DFT results

crystal & symmetry & functional & remark & net spin moment [μ_B/atom] \\
\hline
tetragonal Zr$_{2}$O$_{3}$ & P$\bar{4}$m2 & PBE & - & 0.00 \\
monoclinic CrMoO$_{4}$ & Pm & r2SCAN+U & the magnetic order is undecided & 0.67 \\
FeGe2S5 & C2221 & r2SCAN & - & 0.00 \\
CsNbN2 & I-42d & r2SCAN & - & 0.00 \\
La4O4SeS & C2/c & PBE & - & 0.00 \\
α-LuAlB$_{4}$ & - & r2SCAN & - & 0.00 \\
monoclinic ordered YSe$_{1.5}$S$_{0.5}$ & Pc & r2SCAN & - & 0.00 \\
orthorhombic SbN & Pnma & r2SCAN+rVV10 & - & 0.00 \\